DFT-r2SCAN predicts that the Mg 2p core level of MgVO3 [Cmcm, No. 63] (reference: magnesium, in space group 194) has a core-level binding energy referenced to the VBM of 50.01 eV, a core-level shift of 0.51 eV, an initial-state term of the binding energy shift ΔE_B of -1.71 eV and a final-state contribution to the CLS of 2.23 eV.
DFT-r2SCAN predicts that the As 3d core level of luzonite-type InGa3As4 (reference: arsenic, in space group 166) has a core-level binding energy referenced to the VBM of 40.39 eV, a core-level shift of -1.31 eV, an initial-state term of the binding energy shift ΔE_B of -1.55 eV and a final-state contribution to the CLS of 0.24 eV.